Compound; Case; Method; Remark; net per-cycle Al growth at 100 °C [atoms/nm²]; net per-cycle Ni growth at 100 °C [atoms/nm²]; net per-cycle Al growth at 200 °C [atoms/nm²]; net per-cycle Ni growth at 200 °C [atoms/nm²]
thermal ALD of NiAl on Al-terminated NiAl(100) from Ni(iPr-dad)2, then AlCl3, then H2; doses: 10 Pa for 2 s then 100 Pa for 10 s then 100 Pa for 10 s, with 5 s purges, iPr-dad: 1,4-diisopropyl-1,4-diazabutadiene; a mean-field microkinetic model on r2SCAN+rVV10//rev-vdW-DF2 (worse than guessing on published processes); "this model missed its lab check; the model has no sink for the precursor's carbon, so any that stays limits growth; no growth of NiAl, with solid C favoured; that may be false, as this functional puts deposition too far uphill"; 0.00; 0.00; 0.00; 0.00